Computed values

PBEsol+D3(BJ) gives Li2SiSe2S (Cc, #9) (remark: doubtful: it includes the strain energy of another functional's geometry) an energy of mixing ΔE_mix (reference states: Li2SiSe3 and Li2SiS3, both in space group Cc) of -3.120 meV per atom.
PBEsol+D3(BJ) gives Li2SiSeS2 (Cc, #9) (remark: doubtful: it includes the strain energy of another functional's geometry) an energy of mixing ΔE_mix (reference states: Li2SiSe3 and Li2SiS3, both in space group Cc) of -8.016 meV per atom.
LDA gives ordered Li2SiSe0.5S2.5 (P1, #1) (remark: doubtful: it includes the strain energy of another functional's geometry) an energy of mixing ΔE_mix (reference states: Li2SiSe3 and Li2SiS3, both in space group Cc) of -2.600 meV per atom.